DFT results

| formula | symmetry | case | functional | remark | W$_{sep}$(with Pd) − W$_{sep}$(pure) per Pd atom for rigid cleavage [eV] | ideal cleavage strength (rigid separation, estimated at the opening where the r2SCAN stress peaks) [GPa] | relative change in cohesive strength vs. the pure crystal (estimated at the r2SCAN peak-stress separation) [%] |
|---|---|---|---|---|---|---|---|
| MoSi2 | I4/mmm | cleavage through a sheet of Pd on Mo sites in the (001) plane, C11b structure, 2.44 Pd per nm² or 1 per 4 primitive cells of the plane, neutral cell, cut between atomic planes 1.33 Å apart, with Si outermost on both sides | PBEsol on rescaled r2SCAN geometries | not checked against measurements | -1.80 | 32.0 | -10.8 |